As2BaCo2 in I4/mmm, +1.5% biaxial strain in the (001) plane
functional: PBEsol
N(E) within ~0.2 eV of EF: 0.863 states/eV per atom
spin polarisation in the vicinity of the Fermi level: 25.97 %
maximum site-projected spin moment: 0.319 μ_B
E_strain: 0.407 meV atom⁻¹
mean in-plane normal stress in the tension-positive convention: 0.472 GPa

FeB-type SiTi, -1.2% uniaxial strain along [010]
functional: PBE
d_max from Si to its first coordination shell: 2.782 Å
mean strain normal to the load axis: 0.363 %

IrPtSi in F-43m
functional: SevenNet-l3i5 (machine-learned potential)
lowest zone-centre optic mode frequency (negative when imaginary): 143.0 1/cm

ordered Ba0.5Sr0.5TiO3 in P4/mmm, +1.5% biaxial strain in the (001) plane, other dimensions held
functional: PET-OMat-S (machine-learned potential)
E_strain: 6.636 meV atom⁻¹
mean in-plane normal stress in the tension-positive convention: 5.355 GPa

Hf2ZrGeO8 in Amm2
functional: TPSS
remark: doubtful
hole effective mass (harmonic mean over directions): 1.842 mₑ

PdNiSi2 in P21/m
functional: LDA
N(E) within ~0.2 eV of EF: 0.347 states/eV per atom

O8SiTi3 in P2/m, -1.2% biaxial strain in the (001) plane
functional: GFN1-xTB (tight binding)
hole effective mass (harmonic mean over directions): 0.983 mₑ
E_strain: 2.710 meV atom⁻¹
mean in-plane normal stress in the tension-positive convention: -4.057 GPa

In6O12Te in R-3
functional: PBEsol
heat of formation: -1.51 eV/atom